First-principles data

Formula	Case	Functional	Remark	Result
the reaction HCO* → CH* + O* on Co/Si-terminated CoSi(100) precovered with 13.7 Si per nm²	1.17 nm² cell	rev-vdW-DF2	this method missed its lab check on clean surfaces' barriers; the surface itself rearranges; the barrier may be far too high, as the path may not begin at the reactant's lowest pose	activation barrier from the adsorbed reactant 1.42 eV
bare Ru(0001)	C atom (in C6H5CoO; bonded to O and Co, and to 3 Ru of the surface) of reacted CoCp(CO)2 (split into C6H5CoO (on Ru) and CO (on Ru)), coverage 0.99 per nm²	r2SCAN on r2SCAN+rVV10 geometries	other products may be lower	Bader charge of C (ground state) 0.47 e; Bader charge of C (with the core hole, counting its charge) -0.23 e; adsorbate's gain of Bader electrons with the core hole (which overstates the charge transfer) 1.07